Calculated properties

* O-adsorbed Al(100) (θ = 12.6 O/nm², initially adsorbate-free surface), lateral cell area of 1.27 nm²: r2SCAN+rVV10 (remark: a rebuilt layer, which a real surface needn't reach; this method missed its lab check on level shifts) work function 3.89 eV, Φ(modified) − Φ(unmodified) -0.53 eV
* N-adsorbed Cu(100) (θ = 15.8 N/nm², initially adsorbate-free surface), lateral cell area of 1.01 nm²: RPBE//r2SCAN+rVV10 (remark: a rebuilt layer, which a real surface needn't reach; r2SCAN+rVV10 missed its lab check on level shifts) work function 4.55 eV, Φ(modified) − Φ(unmodified) 0.21 eV
* surface-bound CH3 on the (110) facet of tungsten, simulation cell of 1.14 nm² in the surface plane: rev-vdW-DF2 work function for an areal density of 12.3 adsorbates per nm² 3.93 eV, q_Bader per adsorbate (average, 12.3 nm⁻²) -0.45 e
* pristine Ru(0001), full inhibitor layer of 1-hexene (bound by BuCHCH2 → C6H11* + ½ H2), in-plane cell area 1.57 nm², areal density of 4.4 molecules/nm²: r2SCAN+rVV10 (remark: the full layer's count is a toss-up) work function 3.59 eV
* surface-bound CH3 on the (111) facet of rhodium, simulation cell of 1.01 nm² in the surface plane: rev-vdW-DF2 work function for an areal density of 1.0 adsorbates per nm² 5.04 eV, q_Bader per adsorbate (average, 1.0 nm⁻²) -0.19 e, work function for an areal density of 3.0 adsorbates per nm² 4.38 eV, q_Bader per adsorbate (average, 3.0 nm⁻²) -0.22 e, work function for an areal density of 6.0 adsorbates per nm² 4.39 eV, q_Bader per adsorbate (average, 6.0 nm⁻²) -0.20 e
* one Mo atom on a free-standing graphene membrane with a H-terminated nanopore made by removing one six-membered ring, with 6 rim atoms bearing one H each, adsorption site, 72-atom periodic sheet: r2SCAN+rVV10 Φ (atom side) 3.82 eV
* Ir(110) substrate with a pseudomorphic W coating, 3-monolayer film: r2SCAN+rVV10 work function 4.37 eV, shortest distance between the first layer and substrate Ir atoms 2.65 Å, Bader charge q per atom, first atomic layer 0.71 e, magnitude of the Hirshfeld spin moment per top-layer atom 0.00 μB, εd − EF (top layer) 0.08 eV
* atomic F adlayer on Si/Ti-terminated Ti5Si3(0001), simulation cell of 1.44 nm² in the surface plane: rev-vdW-DF2 (remark: lies above a mixture of thinner and denser layers in rev-vdW-DF2; the program warned about an electronic state) work function for an areal density of 10.4 adsorbates per nm² 6.63 eV, q_Bader per adsorbate (average, 10.4 nm⁻²) -0.70 e
* fluorine adatom layer on the aluminum-terminated Al3Ta(110) surface, simulation cell of 1.4 nm² in the surface plane: rev-vdW-DF2 (remark: the surface itself rearranges) work function for an areal density of 10.8 adsorbates per nm² 4.76 eV, q_Bader per adsorbate (average, 10.8 nm⁻²) -0.94 e
* V(100) substrate with a pseudomorphic Nb coating, 3-monolayer film: r2SCAN+rVV10 (remark: the slab's magnetism may be an artefact) work function 4.41 eV, shortest distance between the first layer and substrate V atoms 2.53 Å, Bader charge q per atom, first atomic layer -0.10 e, magnitude of the Hirshfeld spin moment per top-layer atom 0.00 μB, εd − EF (top layer) 0.71 eV
* CuAl2 intermetallic [I4/mcm, tetragonal], freestanding 0.99 nm (110) film, 9 atomic planes, both surfaces truncated at the Al plane 1.35 Å above the next Al plane: PBEsol on rescaled r2SCAN geometries (remark: this method missed its lab check on elements' work functions) work function 4.44 eV
* CoAl intermetallic [Pm-3m, cubic], freestanding 1.22 nm (111) film, 15-atomic-layer slab with two Al-terminated surfaces: r2SCAN on rescaled PBEsol geometries (remark: this method missed its lab check on elements' work functions) work function 4.69 eV
* isolated Li atom on substrate-free 1T-TiS2 single layer with a cross-layer S vacancy pair on nearest-neighbour top and bottom sites, adsorption site, 46-atom periodic sheet: r2SCAN+rVV10 Φ (atom side) 4.92 eV
* one Ru atom on a free-standing graphene membrane with a H-terminated nanopore made by removing one six-membered ring, with 6 rim atoms bearing one H each, adsorption site, 72-atom periodic sheet: r2SCAN+rVV10 Φ (atom side) 3.87 eV
* Si-terminated TaSi2(10-12) with additional Si adatoms on top, simulation cell of 1.53 nm² in the surface plane: rev-vdW-DF2 work function for an areal density of 0.7 adsorbates per nm² 5.01 eV, q_Bader per adsorbate (average, 0.7 nm⁻²) 0.05 e, work function for an areal density of 3.9 adsorbates per nm² 5.02 eV, q_Bader per adsorbate (average, 3.9 nm⁻²) -0.09 e, work function for an areal density of 5.9 adsorbates per nm² 4.92 eV, q_Bader per adsorbate (average, 5.9 nm⁻²) -0.10 e
* single Cr atom on S-deficient freestanding monolayer 1H-NbS2, one S atom removed from the top surface, landing site when arriving from above, periodic 47-atom sheet: rev-vdW-DF2 Φ (atom side) 5.65 eV
* adlayer of IrCp on Si-terminated IrSi(011) (axes b < a < c), simulation cell of 1.57 nm² in the surface plane: rev-vdW-DF2 (remark: a forced packing, past saturation) work function for an areal density of 5.1 adsorbates per nm² 4.49 eV, q_Bader per adsorbate (average, 5.1 nm⁻²) -0.48 e
* adlayer of IrCp on Ir(211), simulation cell of 1.82 nm² in the surface plane: rev-vdW-DF2 work function for an areal density of 2.2 adsorbates per nm² 3.81 eV, q_Bader per adsorbate (average, 2.2 nm⁻²) 0.03 e, work function for an areal density of 2.7 adsorbates per nm² 3.79 eV, q_Bader per adsorbate (average, 2.7 nm⁻²) 0.01 e, work function for an areal density of 3.3 adsorbates per nm² 3.60 eV, q_Bader per adsorbate (average, 3.3 nm⁻²) 0.00 e
* Co [P63/mmc, hexagonal], isolated [0001] nanowire with a diameter of 0.85 nm, made, 22 atoms per unit cell: DFT (PBEsol) (remark: this method missed its lab check on elements' work functions) work function 4.47 eV
* zirconium nitride (ZrN) [Fm-3m, cubic], freestanding 0.4 nm (111) film, 3-atomic-layer slab with two Zr-terminated surfaces: DFT (r2SCAN) (remark: this method missed its lab check on elements' work functions; magnetic here, unlike the bulk, perhaps spuriously) work function 4.37 eV
* tantalum nitride (TaN) [P-6m2, hexagonal], isolated [10-10] nanowire with a diameter of 0.99 nm, made, 36 atoms per unit cell, composition Ta18N18: RPBE on rescaled r2SCAN geometries (remark: this method missed its lab check on elements' work functions) work function 4.00 eV
* pseudomorphic V overlayer on single-layer MoS2, 1 ML thick: r2SCAN+rVV10 work function 3.87 eV, shortest distance between the first layer and substrate S atoms 2.30 Å, Bader charge q per atom, first atomic layer 0.74 e, magnitude of the Hirshfeld spin moment per top-layer atom 2.21 μB, εd − EF (top layer) 0.34 eV
* layer of adsorbed (CH3)3CN on silicon-terminated Mo5Si3 (110), simulation cell of 1.01 nm² in the surface plane: rev-vdW-DF2 work function for an areal density of 4.0 adsorbates per nm² 3.24 eV, q_Bader per adsorbate (average, 4.0 nm⁻²) -1.30 e
* tungsten carbide (WC) [P-6m2, hexagonal], isolated [0001] nanowire with a diameter of 0.87 nm, made, 16 atoms per unit cell, composition W8C8: RPBE on rescaled r2SCAN geometries (remark: this method missed its lab check on elements' work functions) work function 4.73 eV
* surface-bound SiCl on the (321) facet of molybdenum, simulation cell of 1.11 nm² in the surface plane: rev-vdW-DF2 (remark: at best metastable in rev-vdW-DF2) work function for an areal density of 5.4 adsorbates per nm² 5.16 eV, q_Bader per adsorbate (average, 5.4 nm⁻²) -0.42 e, work function for an areal density of 10.8 adsorbates per nm² 5.33 eV, q_Bader per adsorbate (average, 10.8 nm⁻²) -0.16 e
* pseudomorphic W on V(110), 2 monolayers: r2SCAN+rVV10 (remark: the slab's magnetism may be an artefact) work function 5.24 eV, shortest distance between the first layer and substrate V atoms 2.70 Å, Bader charge q per atom, first atomic layer -0.24 e, magnitude of the Hirshfeld spin moment per top-layer atom 0.00 μB, εd − EF (top layer) -0.03 eV
* coherently strained Mo film on bare TiC(100), 2-monolayer film: r2SCAN+rVV10 work function 4.13 eV, shortest distance between the first layer and substrate C atoms 2.08 Å, Bader charge q per atom, first atomic layer 0.31 e, magnitude of the Hirshfeld spin moment per top-layer atom 0.00 μB, εd − EF (top layer) 0.20 eV
* IrAl intermetallic [Pm-3m, cubic], freestanding 1.06 nm (110) film, slab of 5 atomic layers, ordered H adlayer (7.9 atoms/nm²) on the top surface: PBEsol on rescaled r2SCAN geometries (remark: this method missed its lab check on elements' work functions) mean work function φ (upper and lower surfaces) 5.09 eV
* Al3Sc intermetallic [Pm-3m, cubic], freestanding 1.89 nm (111) film, slab of 8 atomic layers, ordered F adlayer (3.5 atoms/nm²) on the top surface: DFT (r2SCAN) (remark: this method missed its lab check on elements' work functions) mean work function φ (upper and lower surfaces) 4.38 eV
* surface-bound OH on the Si-terminated (112) plane of tetragonal-phase MoSi2, simulation cell of 1.24 nm² in the surface plane: rev-vdW-DF2 (remark: the surface itself rearranges) work function for an areal density of 12.9 adsorbates per nm² 4.47 eV, q_Bader per adsorbate (average, 12.9 nm⁻²) -0.81 e
* one Ca atom on free-standing graphene with a single C vacancy whose 3 rim atoms are replaced by N, where it lands, in a periodic sheet of 71 atoms: r2SCAN+rVV10 Φ (atom side) 2.43 eV
* pseudomorphic Mo on Au(110), 2 monolayers: r2SCAN+rVV10 work function 3.80 eV, shortest distance between the first layer and substrate Au atoms 2.88 Å, Bader charge q per atom, first atomic layer 0.41 e, magnitude of the Hirshfeld spin moment per top-layer atom 0.00 μB, εd − EF (top layer) 0.05 eV